First-principles data

When AlGaAsSb (110) [No. 26] (thickness t = 14.4 Å) is calculated with WC, the IP is 4.7 eV.
When the (110) surface of Co2Ge3O8 [C2/m] (14.7 Å film) is calculated with r2SCAN+rVV10, the IP is 6.2 eV.
We ran DFT-PBEsol on SnCdO3 (010) [No. 11] (thickness t = 9.8 Å) and found that its IP is 6.2 eV.
We ran TM on Ge2Bi2Se5 (010) [No. 8] (thickness t = 5.7 Å) and found that its IP is 4.7 eV.
We ran r2SCAN+D3(BJ)-ATM on the (100) surface of Mg2CdZn2S5 [I-4m2] (5.9 Å film) and found that its IP is 6.1 eV.
When a freestanding sheet of ordered HfS0.5Se1.5 is calculated with DFT (LDA), the IP is 5.9 eV.
We ran vdW-DF2 on NbNaK2O4 (100) [No. 82] (thickness t = 14.3 Å) and found that its IP is 5.5 eV.
We ran HISS on ThNa2As2 (10-11) [No. 164] (thickness t = 13.7 Å) and found that its IP is 4.9 eV.
When the (100) surface of TlSbF6 [C2/m] (3.8 Å film) is calculated with DFT-HSE06, the IP is 9.5 eV.
When Al2Ga3P4Sb (010) [No. 8] (thickness t = 7.9 Å) is calculated with DFT (LDA), the IP is 5.4 eV.
When CdBa2P2 (110) [No. 36] (thickness t = 12.9 Å) is calculated with DFT-PBEsol, the IP is 2.6 eV.
When Cd2MgO3 (010) [No. 9] (thickness t = 10.4 Å) is calculated with r2SCAN+rVV10, the IP is 5.8 eV.
When a freestanding sheet of PtTiSe4 [No. 12] (2 ML) is calculated with r2SCAN+rVV10+SOC, the IP is 5.5 eV.
We ran rev-vdW-DF2 on ordered CdS0.4Se0.6 (11-20) [No. 160] (thickness t = 6.3 Å) and found that its IP is 5.8 eV.
When ordered PbS0.75Se0.25 (001) [No. 59] (thickness t = 16.8 Å) is calculated with DFT-HSE06, the IP is 4.9 eV.
When the (100) surface of BaZnO2 [Pna21] (12.6 Å film) is calculated with DFT-PBEsol, the IP is 2.9 eV.